crystal; space group; method; volume per atom [Å3/atom]
cubic GaMg3O; Pm-3m; AM05; 15.3